Simulation summary

crystal	space group	case	method	remark	result	experiment
ZnTiO2Cl2	Pmm2	2D sheet, 3 layers	PBE+D3(BJ)	-	average nearest-neighbor distance 2.094 Å; thickness d from the bottommost to the topmost atom 21.65 Å; average layer spacing d_avg 8.120 Å	-
Al2Ga4As3I3	Cm	-	DFT-LDA	doubtful: it includes the strain energy of another functional's geometry	ΔH_mix relative to Ga2AsI (Cm) and Al2AsI (Cm) -9.949 meV atom⁻¹	-
wurtzite CdS	P63mc	(11-20) surface, 6.3 Å film	HSE06@PBE	-	calculated bandgap energy 2.86 eV	bulk CdS (P63mc): band gap = 2.4 eV (bulk)
In5GaAs5Sb	P3m1	-	HSE06+D3(BJ)-ATM	-	calculated energy gap between occupied and unoccupied states 0.000 eV	-
ordered Ba0.5Sr0.5TiO3	Fm-3m	-	GGA-PBEsol	-	⟨ε∞⟩ 6.575; mean long-wavelength refractive index 2.564; linear birefringence (e-ray index minus o-ray index) 0.000	Ba0.5Sr0.5TiO3 (alloy, Pm-3m): electronic permittivity = 5.48 (298 K, square of refractive index, film deposited at 50% OMR, refractive index squared), refractive index = 2.37 (film, at 600 nm, 298 K)
SrFe2As2 (strontium iron arsenide)	I4/mmm	(101) face, 11.3 Å film	r2SCAN meta-GGA	doubtful	E_vac − EF 4.36 eV	-
hcp Rh	P63/mmc	(10-11) surface, 4.2 Å film	optB88-vdW	doubtful: it includes the strain energy of another functional's geometry	surface energy per unit area 2.37 J/m^2	-
SnGe2	P-3m1	neutral Sn antisite on the Ge site (next to 4 Ge), 24-atom cell	DFT-LDA	-	density of states within about 0.4 eV of the Fermi energy 0.055 states/eV per atom	-
NbWMo	P3m1	(11-20) face, 9.0 Å film	r2SCAN meta-GGA	-	density of states within about 0.2 eV of the Fermi energy 0.641 states/eV per atom	-
CuTiO2	R-3m	(11-20) face, 5.8 Å film	GGA-PBE	-	E_vac − EF 3.32 eV	-
V	Im-3m	neutral V interstitial, 32-atom cell, from the pure elements	r2SCAN meta-GGA	doubtful	formation energy 3.90 eV	-
Sc2TaNbO8	Immm	-	SevenNet-0 (machine-learned potential)	-	cell volume per atom 12.3 Å³ per atom	-
Nb2WMo2	C2/m	(100) face, 19.5 Å film	revPBE	doubtful: it includes the strain energy of another functional's geometry	surface energy per unit area 2.64 J/m^2	-
InGaAl2O6	R3	-	GGA-PBEsol	-	E_form -2.43 eV/atom	-
GeBi2Te4	R-3m	neutral Te monovacancy (3-fold site), 28-atom cell, from the pure elements	PET-MAD-S 1.6 (machine-learned potential)	doubtful: it includes the strain energy of another functional's geometry	formation energy 1.57 eV	-
LaAlSi	I4_1md	neutral Si antisite on the Al site, 30-atom cell, from the pure elements	PET-OMAD-S (machine-learned potential)	-	formation energy -0.25 eV	-
TlInP2	R3m	(11-20) face, 6.4 Å film	GGA-PBE	-	average nearest-neighbor distance 2.575 Å; z_max − z_min of the slab's atomic positions 4.795 Å; separation of the closest pair of atoms 2.544 Å	-
AgCuAl2	R3m	(11-20) face, 5.8 Å film	r2SCAN meta-GGA	-	E_vac − EF 4.29 eV	-
Ge5Si2C3	R3m	(11-20) surface, 3.5 Å film	GGA-PBE	-	surface energy per unit area 0.46 J/m^2	-
niningerite (magnesium sulphide)	-	(001) face, 10.4 Å film	r2SCAN meta-GGA	-	surface energy per unit area 0.49 J/m^2	-
ordered Ga0.125Al0.875	R-3m	(11-20) face, 5.5 Å film	PET-MAD-S 1.6 (machine-learned potential)	-	surface energy per unit area 0.93 J/m^2	-
Cu3Al	Pmmn	-	GGA-PBE	-	density of states within about 0.2 eV of the Fermi energy 0.329 states/eV per atom	-
Ru4AlGe3	Im-3m	-	GGA-PBE	-	E_form -0.35 eV/atom	-
Tl2ZnGeSe4	I-42m	neutral Ge monovacancy, 32-atom cell, from the pure elements	GGA-PBE	doubtful: it includes the strain energy of another functional's geometry	formation energy 3.92 eV	-